First-principles data

compound; space group; theory; calculated VBM–CBM gap [eV]
Si8P7N; Cm; r2SCAN0; 1.44